{"formula": "SrCaTiPtO₆", "sg": "I4̄, tetragonal", "xc": "DFT (PBEsol)", "remark": "doubtful: the cell and its end members may not have kept one structure", "energy relative to the composition-weighted average of Sr₂TiPtO₆ and Ca₂TiPtO₆ in their I4/m forms [meV atom⁻¹]": 4.642}